Computed values

Task: estimate the r2SCAN on HSE06 geometries result for molybdenum at the aluminum position (MoAl) in aluminum nitride (charge +1, spin 1, about C3v symmetry, nucleus: Al with 4 N at 1.86 to 1.92 Å, 3.0 Å from the atom with the most spin, mean of 3 alike).
Answer: ²⁷Al quadrupolar coupling constant 5.80 MHz and Voronoi atomic spin population ρ 0.011 electrons